compound, case, theory, remark, result
a single Au adatom on monolayer h-BN, -, GGA-PBEsol, the same calculation in r2SCAN+rVV10 missed its lab check on barriers, "E_d (hopping, easiest direction) 0.054 eV"
periodic (110) heterostructure of alternating SrTiO3 and SrZrO3 perovskite layers, "alternating 3 and 1 cation layers, zero stress, space group P21, pseudocubic axes with a ≤ b", DFT-LDA, "not checked against measurements; the cell is polar, so this may be a frozen ferroelectric's response; omits the quantum motion that keeps real SrTiO3 non-polar", point-charge polarization with formal ionic charges 12.5 μC/cm²